{"compound": "Sc5WRu6", "space_group": "No. 65", "method": "DFT (r2SCAN)", "bulk elastic modulus [GPa]": 175}